{"formula": "Mg5Pt3", "sg": "Cmmm, orthorhombic", "xc": "HSE06", "remark": "doubtful: it relaxed to a cell whose proportions differ from the given one's by over 8%", "D(E) averaged from about 0.2 eV below to about 0.2 eV above E_F [states/eV per atom]": 0.240}
{"formula": "S6SnTaZr", "sg": "P3m1, trigonal", "case": "at 2 GPa", "xc": "r2SCAN+rVV10", "D(E) averaged from about 0.2 eV below to about 0.2 eV above E_F [states/eV per atom]": 0.271}
{"formula": "NNbV", "sg": "P4/nmm, tetragonal", "xc": "AM05", "D(E) averaged from about 0.2 eV below to about 0.2 eV above E_F [states/eV per atom]": 0.463}
{"formula": "W6MoSn", "sg": "Pm-3", "xc": "r2SCAN+SOC", "D(E) averaged from about 0.2 eV below to about 0.2 eV above E_F [states/eV per atom]": 0.534}
{"formula": "AlAu", "sg": "P-6m2, hexagonal", "xc": "mBEEF", "D(E) averaged from about 0.2 eV below to about 0.2 eV above E_F [states/eV per atom]": 0.282, "⟨v_F⟩ [10⁵ m/s]": 11.64}
{"formula": "ordered NbGa0.5Al1.5", "sg": "R-3m, rhombohedral", "case": "at 9 GPa", "xc": "GGA-PBEsol", "D(E) averaged from about 0.2 eV below to about 0.2 eV above E_F [states/eV per atom]": 0.535}
{"formula": "AuNiPd4", "sg": "P4/mmm, tetragonal", "xc": "LDA (VWN)", "D(E) averaged from about 0.2 eV below to about 0.2 eV above E_F [states/eV per atom]": 1.350, "spin polarisation near the Fermi level [%]": -37.90, "maximum site-projected spin moment [Bohr magnetons]": 0.870}
{"formula": "AgCuZn2", "sg": "P63/mmc, hexagonal", "xc": "LDA", "D(E) averaged from about 0.2 eV below to about 0.2 eV above E_F [states/eV per atom]": 0.359}
{"formula": "C2Ta2VW", "sg": "Pm, monoclinic", "xc": "LDA", "D(E) averaged from about 0.2 eV below to about 0.2 eV above E_F [states/eV per atom]": 0.416}
{"formula": "Cd6PdPtSr2", "sg": "Amm2, orthorhombic", "xc": "r²SCAN", "remark": "doubtful", "D(E) averaged from about 0.2 eV below to about 0.2 eV above E_F [states/eV per atom]": 0.470}
{"formula": "C5Ta2V2W", "sg": "P3m1, trigonal", "xc": "HSE06", "D(E) averaged from about 0.2 eV below to about 0.2 eV above E_F [states/eV per atom]": 0.586}
{"formula": "AlLaZn", "sg": "Imm2, orthorhombic", "xc": "r2SCAN+SOC", "D(E) averaged from about 0.2 eV below to about 0.2 eV above E_F [states/eV per atom]": 0.442}
{"formula": "Al4NbRuTi2", "sg": "Pmmm, orthorhombic", "xc": "r²SCAN", "D(E) averaged from about 0.2 eV below to about 0.2 eV above E_F [states/eV per atom]": 0.663}
{"formula": "N2NbZr", "sg": "P4/mmm, tetragonal", "xc": "optB88-vdW", "D(E) averaged from about 0.2 eV below to about 0.2 eV above E_F [states/eV per atom]": 0.462, "⟨v_F⟩ [10⁵ m/s]": 8.105}
{"formula": "CuPdScY", "sg": "F-43m, cubic", "xc": "HISS", "D(E) averaged from about 0.2 eV below to about 0.2 eV above E_F [states/eV per atom]": 0.553, "⟨v_F⟩ [10⁵ m/s]": 6.649, "polycrystalline shear modulus in the Voigt-Reuss-Hill approximation [GPa]": 26.37, "E_VRH [GPa]": 72.14, "stiffness matrix element C11 [GPa]": 141.5, "stiffness matrix element C12 [GPa]": 65.61}
{"formula": "Al2CuGaLa", "sg": "I4mm, tetragonal", "xc": "r2SCAN+SOC", "D(E) averaged from about 0.2 eV below to about 0.2 eV above E_F [states/eV per atom]": 0.272}
{"formula": "ordered Si0.5Sn0.5", "sg": "R-3m, rhombohedral", "xc": "WC", "D(E) averaged from about 0.2 eV below to about 0.2 eV above E_F [states/eV per atom]": 0.230, "⟨v_F⟩ [10⁵ m/s]": 4.441}
{"formula": "CuLa2Si3", "sg": "P-6m2, hexagonal", "case": "on the lattice of La2AgSi3", "xc": "r²SCAN", "remark": "doubtful", "D(E) averaged from about 0.2 eV below to about 0.2 eV above E_F [states/eV per atom]": 0.508}
{"formula": "ordered Ta1.5Nb0.5Ni", "sg": "Fmm2, orthorhombic", "xc": "OFR2", "D(E) averaged from about 0.2 eV below to about 0.2 eV above E_F [states/eV per atom]": 0.998}
{"formula": "Ba2IrNZn", "sg": "P4/mmm, tetragonal", "case": "+2% uniaxial strain along [110], other dimensions held", "xc": "GGA-PBEsol", "D(E) averaged from about 0.2 eV below to about 0.2 eV above E_F [states/eV per atom]": 0.463, "strain-induced change in total energy [meV atom⁻¹]": 2.073, "uniaxial stress σ (positive in tension) [GPa]": 1.302}
{"formula": "MgNiP", "sg": "P-6m2", "xc": "r²SCAN", "D(E) averaged from about 0.2 eV below to about 0.2 eV above E_F [states/eV per atom]": 0.381, "⟨v_F⟩ [10⁵ m/s]": 7.271}
{"formula": "B2FeRe", "sg": "Amm2, orthorhombic", "case": "on the lattice of MnFeB2", "xc": "SCAN", "D(E) averaged from about 0.2 eV below to about 0.2 eV above E_F [states/eV per atom]": 0.426, "⟨v_F⟩ [10⁵ m/s]": 4.389, "spin polarisation near the Fermi level [%]": -41.33, "maximum site-projected spin moment [Bohr magnetons]": 1.848}
{"formula": "1T-NbSe2", "sg": "P-3m1", "case": "+3.6% shear strain between [11-20] and [0001]", "xc": "GFN1-xTB (tight binding)", "D(E) averaged from about 0.2 eV below to about 0.2 eV above E_F [states/eV per atom]": 1.212, "⟨v_F⟩ [10⁵ m/s]": 2.020, "strain-induced change in total energy [meV atom⁻¹]": 2.877, "σ_shear [GPa]": 1.471}
{"formula": "CuRhTe4", "sg": "P2/m, monoclinic", "case": "-0.8% uniaxial strain along [100]", "xc": "r²SCAN", "D(E) averaged from about 0.2 eV below to about 0.2 eV above E_F [states/eV per atom]": 0.307, "strain-induced change in total energy [meV atom⁻¹]": 0.275, "uniaxial stress σ (positive in tension) [GPa]": -0.376}